First-principles data

Formula; Space group; Theory; Computed TASK lowest direct band gap minus fundamental band gap [eV]
Be2GeSiP4; I-4; TASK; 0.65
Hg2Ge2AsP3; C2, No. 5; TASK; 0.00
xenotime-type LuAsO4; -; TASK; 0.03
Sn2ZnMgSb4; I-4, No. 82; TASK; 0.00
Zn2CdMg2Se5; Imm2, No. 44; TASK; 0.01
InGeS; R-3m; TASK; 0.00
Cu2SrGeS4; P3221, No. 154; TASK; 0.24
Ga2GeTe; I-42d; TASK; 0.00
ZnCu2SiSe2S2; C2, No. 5; TASK; 0.00
In3ScS6; R3, No. 146; TASK; 0.13
double perovskite TaInCa2O6; -; TASK; 0.19
3C-SiC; -; TASK; 3.55